Calculated properties

[r2SCAN molecular dynamics] bare Pt(111), one impact of a neutral 6.8 eV Xe atom, incident at 30° from the normal, on a line that passes 0.85 Å from Pt at the top and 1.93 Å from Pt at the top, slab at 0 K (remark: one trajectory, not a mean): maximum penetration depth of Xe below the topmost surface atom (negative if above it) = -1.63 Å, r_min(projectile–Pt) over the trajectory = 2.17 Å, peak recoil kinetic energy of any single Pt atom in the slab = 1.84 eV